DFT results

[ωB97M-V/SMD//B3LYP-D4] aqueous oxidation of the Si-Ge bond of SiH-Ge at a corner of a ten-atom cage cut from silicon and capped with H, as on a (111) face, with Si elsewhere (a cluster model of SiGe) by HO2⁻, stepwise oxidative pathway, 1 M etchant, 3 added explicit waters (remark: this method missed its lab check; ωB97M-V's barriers for Ge and SiGe are far above those from measured etch rates): Gibbs energy barrier at 25 °C (largest rise from the reactants or any minimum reached first) = 61.0 kJ/mol, log10 of the Eyring rate per bond in s⁻¹ (25 °C, 1 mol/L of etchant) = 2.1, log10 of the second-order Eyring rate constant per bond in L mol⁻¹ s⁻¹ (25 °C, dilute limit) = 2.1
[HSE06] Si, Feᵢ–Al_Si, charge +1, spin 2, about Cs symmetry, nucleus: Si with 4 Si at 2.36 to 2.40 Å and 1 Fe at 2.90 Å, 2.9 Å from the atom with the most spin, mean of 2 alike (remark: the isotropic part lacks core polarization): principal ²⁹Si hyperfine value (smallest in size) = -4.96 MHz, principal ²⁹Si hyperfine value (middle in size) = -5.20 MHz, principal ²⁹Si hyperfine value (largest in size) = -6.80 MHz